## TaN in P-62m, Ir migration by the vacancy mechanism, on Ta's site, paired with a vacancy of Ta, rich limits set by the pure elements or spontaneous vacancies, ignoring other compounds
RPBE on r2SCAN geometries results
remark: the same calculation in r2SCAN missed its lab check; may not be converged with the cell's size; diffusion in real samples may be far faster
Ta-rich activation energy for diffusion via equilibrium vacancies: 5.28 eV
N-rich activation energy for diffusion via equilibrium vacancies: 3.31 eV

## ScAl in Pm-3m, Ca migration by the vacancy mechanism, on Sc's site, paired with a vacancy of Sc, rich limits set by the pure elements or spontaneous vacancies, ignoring other compounds
RPBE on r2SCAN geometries results
remark: the same calculation in r2SCAN missed its lab check; the whole cell distorts, so it may depend on the cell's size; an upper bound; diffusion in real samples may be far faster
Sc-rich activation energy for diffusion via equilibrium vacancies: 2.46 eV
Al-rich activation energy for diffusion via equilibrium vacancies: 1.59 eV

## Al3Ni2 in P-3m1, trigonal, magnesium diffusing by the vacancy mechanism, solute Mg substituted for Ni plus an Ni vacancy as the starting pair, whose minimum-energy configuration has Mg on the Al site, rich conditions bounded by the pure elements or by vacancies forming spontaneously, ignoring competing phases
RPBE on r2SCAN geometries results
remark: the same calculation in r2SCAN missed its lab check; an upper bound; diffusion in real samples may be far faster
Ni-rich activation energy for diffusion via equilibrium vacancies: 3.58 eV
Al-rich activation energy for diffusion via equilibrium vacancies: 2.10 eV

## NbSi2 in P6_222, hexagonal, indium diffusing by the vacancy mechanism, substitutional on the Si site, paired with a Si vacancy, chemical potentials limited by the elemental phases or spontaneous vacancy formation, competing compounds neglected
r2SCAN results
remark: this method missed its lab check; diffusion in real samples may be far faster
Nb-rich activation energy for diffusion via equilibrium vacancies: 2.31 eV
Si-rich activation energy for diffusion via equilibrium vacancies: 3.11 eV

## CHf in Fm-3m, cubic, palladium diffusing by the vacancy mechanism, substitutional on the Hf site, paired with a Hf vacancy, chemical potentials limited by the elemental phases or spontaneous vacancy formation, competing compounds neglected
RPBE on r2SCAN geometries results
remark: the same calculation in r2SCAN missed its lab check; a lower path may be missing; diffusion in real samples may be far faster
Hf-rich activation energy for diffusion via equilibrium vacancies: 10.57 eV
C-rich activation energy for diffusion via equilibrium vacancies: 9.45 eV

## IrO2 in P4_2/mnm, tetragonal, calcium diffusing by the vacancy mechanism, substitutional on the Ir site, paired with an Ir vacancy, chemical potentials limited by the elemental phases or spontaneous vacancy formation, competing compounds neglected
optB86b-vdW on r2SCAN geometries results
remark: the same calculation in r2SCAN missed its lab check; a structure wasn't relaxed in its final electronic state; diffusion in real samples may be far faster
Ir-rich activation energy for diffusion via equilibrium vacancies: 7.44 eV
O-rich activation energy for diffusion via equilibrium vacancies: 4.60 eV

## CTi in Fm-3m, cubic, hafnium diffusing by the vacancy mechanism, substitutional on the Ti site, paired with a Ti vacancy, chemical potentials limited by the elemental phases or spontaneous vacancy formation, competing compounds neglected
r2SCAN results
remark: this method missed its lab check; a lower path may be missing; diffusion in real samples may be far faster
Ti-rich activation energy for diffusion via equilibrium vacancies: 10.93 eV
C-rich activation energy for diffusion via equilibrium vacancies: 10.13 eV